Calculated properties

transition-state theory on rev-vdW-DF2//r2SCAN+rVV10 gives the reaction O-H* + HfCp2Me2 → O-Hf(C5H5)2Me* + CH4 (first ligand exchange) on silanol-terminated SiO2(101) in the α-cristobalite structure, αOH = 4.9 OH/nm² (single silanols only) (1.63 nm² cell) (remark: r2SCAN+rVV10 missed its lab check on barriers) a log10 k_ads→TS (k in s⁻¹) at 100 °C of 7.7, a log10 k_ads→TS (k in s⁻¹) at 200 °C of 8.6, a log10 k_ads→TS (k in s⁻¹) at 300 °C of 9.1 and a log10 k_ads→TS (k in s⁻¹) at 400 °C of 9.5.

transition-state theory on RPBE//r2SCAN+rVV10 gives the reaction C (second layer) + Si (top layer) → C (top layer) + Si (second layer) (direct exchange between the top two layers; the two bonded atoms swap places directly, with no adatom or vacancy to help) on H-terminated Si(001)-(2×1) under +1.5% biaxial strain (2.44 nm² cell) (remark: not checked against measurements) a log₁₀ of the first-order rate constant for barrier crossing at 400 °C, in s⁻¹ of -8.7, a log₁₀ of the first-order rate constant for barrier crossing at 600 °C, in s⁻¹ of -3.6, a log₁₀ of the first-order rate constant for barrier crossing at 800 °C, in s⁻¹ of -0.4 and a log₁₀ of the first-order rate constant for barrier crossing at 1000 °C, in s⁻¹ of 1.8.

transition-state theory on HSE06-D3(BJ)//r2SCAN+rVV10 with a CCSD(T) cluster correction predicts that the etch step (*N)2(*NH)Si(OH) + HF(g) + H2O(g) → (*N)2SiF(OH)···*NH2 + H2O(g) (HF adding across the Si-N back bond (to *NH), with H2O as the proton's relay) on (0001) surface of β-Si3N4 terminated by NH2 (6.0 nm⁻²) and NH (6.0 nm⁻²) (1.50 nm² cell) (remark: r2SCAN+rVV10 missed its lab check on barriers; the products lie above the transition state) has a log10 of the elementary-step rate constant in s⁻¹ from the adsorbed state at T = 25 °C of -11.0, a log10 of the elementary-step rate constant in s⁻¹ from the adsorbed state at T = 250 °C of -1.2 and a log10 of the elementary-step rate constant in s⁻¹ from the adsorbed state at T = 600 °C of 4.0.

transition-state theory on r2SCAN+rVV10 gives the reaction Si-H* + Si2Cl6 → Si-Cl* + SiH(SiCl3)Cl2 (ligand's swap with surface hydrogen; SiCl3 = trichlorosilyl) on Si(100)-(2×1), with one H on each dimer atom (1.18 nm² cell) (remark: not checked against measurements) a log10 surface reaction rate constant (s⁻¹, from the adsorbed state, 300 °C) of -0.6 and a log10 surface reaction rate constant (s⁻¹, from the adsorbed state, 400 °C) of 1.4.

transition-state theory on HSE06-D3(BJ)//r2SCAN+rVV10 gives the reaction PH2* → PH* + H* (decomposition of an adsorbed fragment; the group's H moves to a surface Si atom that is two bonds from its site, and its P atom bonds to a surface Ge atom that is two bonds from its site) at the two atoms of one dimer (Si-PH2 and Si-H) on otherwise clean 2×1 surface of fully strained Si0.5Ge0.5(001) on Si, in-plane strain −2.0% (2.36 nm² cell) (remark: r2SCAN+rVV10 missed its lab check on barriers; a state with two lone dangling bonds may have a lower, spin-polarized form; one random arrangement of the alloy; the reference surface relaxed to a lower form) a log₁₀ of the first-order rate constant for barrier crossing at 400 °C, in s⁻¹ of 5.1, a log₁₀ of the first-order rate constant for barrier crossing at 600 °C, in s⁻¹ of 6.8, a log₁₀ of the first-order rate constant for barrier crossing at 800 °C, in s⁻¹ of 7.9 and a log₁₀ of the first-order rate constant for barrier crossing at 1000 °C, in s⁻¹ of 8.7.

transition-state theory on ωB97M-V//r2SCAN+rVV10 gives the reaction O-Si(OEt)3* + H2O → O-Si(OH)(OEt)2* + EtOH (co-reactant's ligand exchange; following O-H* + Si(OEt)4 → O-Si(OEt)3* + EtOH; the grafted Si is bonded to one O of the surface) on OH-covered a-InGaZnO4 with 6.9 OH nm⁻² (1.16 nm² cell) (remark: r2SCAN+rVV10 missed its lab check on barriers; one patch of a glass that a learned potential made; the barrier may be largely the molecule's release from another site) a log10 k_ads→TS (k in s⁻¹) at 400 °C of 1.5.

transition-state theory on RPBE//r2SCAN+rVV10 predicts that the etch step *CuI + *I → CuI2(g) (the Cu is an adatom, and takes I from the terrace) on Cu(100) with 1.0 I per nm² on its terrace (1.01 nm² cell) (remark: not checked against measurements; a higher saddle may lie on the way; the products lie above the transition state) has a log10 of the barrier-crossing rate constant in s⁻¹ at 25 °C of 10.2, a log10 of the barrier-crossing rate constant in s⁻¹ at 250 °C of 11.0 and a log10 of the barrier-crossing rate constant in s⁻¹ at 600 °C of 11.5.

transition-state theory on rev-vdW-DF2//r2SCAN+rVV10 predicts that the reaction C2H5* → H* + C2H4(g) (β-hydride elimination; the group's β H atom goes to a surface As atom that is bonded to its site) at two bonded surface atoms (Ga-C2H5 and bare As) on GaAs (110) surface, otherwise clean (1.35 nm² cell) (remark: not checked against measurements) has a log₁₀ of the first-order rate constant for barrier crossing at 400 °C, in s⁻¹ of 2.1, a log₁₀ of the first-order rate constant for barrier crossing at 550 °C, in s⁻¹ of 4.1 and a log₁₀ of the first-order rate constant for barrier crossing at 700 °C, in s⁻¹ of 5.4.

transition-state theory on rev-vdW-DF2//r2SCAN+rVV10 gives the etch step *TaOF2 + *F → TaOF3(g) (the Ta is an adatom, and takes F from the terrace) on Ta(110) with 0.8 F per nm² on its terrace (1.23 nm² cell) (remark: not checked against measurements; a higher saddle may lie on the way; its electronic state is in doubt; the products lie above the transition state) a log10 of the barrier-crossing rate constant in s⁻¹ at 25 °C of 2.1, a log10 of the barrier-crossing rate constant in s⁻¹ at 250 °C of 6.5 and a log10 of the barrier-crossing rate constant in s⁻¹ at 600 °C of 8.9.

transition-state theory on RPBE//r2SCAN+rVV10 gives the reaction Cl* + SiMe3* → SiMe3Cl (ligand's removal by a reducing agent's fragment; following SiMe3Cl → SiMe3* + Cl*; the grafted Si is bonded to one Ir of the surface) on unpassivated Ir(111) surface (1.02 nm² cell) (remark: not checked against measurements) a log₁₀ of the first-order rate constant for barrier crossing at 100 °C, in s⁻¹ of -3.0, a log₁₀ of the first-order rate constant for barrier crossing at 200 °C, in s⁻¹ of 0.3, a log₁₀ of the first-order rate constant for barrier crossing at 300 °C, in s⁻¹ of 2.5 and a log₁₀ of the first-order rate constant for barrier crossing at 400 °C, in s⁻¹ of 4.0.

transition-state theory on r2SCAN+rVV10 predicts that the etch step *RuF3 + *F → RuF4(g) (the Ru is an adatom, and takes F from the terrace) on Ru(0001) with 1.0 F per nm² on its terrace (1.01 nm² cell) (remark: not checked against measurements; a higher saddle may lie on the way; a structure isn't fully relaxed; the products lie above the transition state) has a log10 of the barrier-crossing rate constant in s⁻¹ at 25 °C of 1.9, a log10 of the barrier-crossing rate constant in s⁻¹ at 250 °C of 6.5 and a log10 of the barrier-crossing rate constant in s⁻¹ at 600 °C of 8.9.

transition-state theory on HSE06-D3(BJ)//r2SCAN+rVV10 gives the reaction C2H5* + H* → C2H6(g) (recombinative desorption) at two bonded surface atoms (Ga-C2H5 and N-H) on GaN (10-10) surface, otherwise clean (1.32 nm² cell) (remark: r2SCAN+rVV10 missed its lab check on barriers) a log₁₀ of the first-order rate constant for barrier crossing at 700 °C, in s⁻¹ of 1.3, a log₁₀ of the first-order rate constant for barrier crossing at 900 °C, in s⁻¹ of 3.4 and a log₁₀ of the first-order rate constant for barrier crossing at 1100 °C, in s⁻¹ of 4.9.